DFT results

## La2SbTe3 [P4/nmm]
sX-LDA results
theoretical band gap E<sub>g</sub>: 0.00 eV

## VSn<sub>3</sub>S<sub>4</sub>Te<sub>4</sub> [P3m1, No. 156], As on the S site (site 4 of 4), 1 in every 12 substituted
rVV10 results
a: 3.841 angstrom
c: 25.20 angstrom
average bond length at the dopant site (3 nearest neighbors): 2.775 angstrom
per-atom volume change ΔV/V<sub>0</sub>: -0.696 %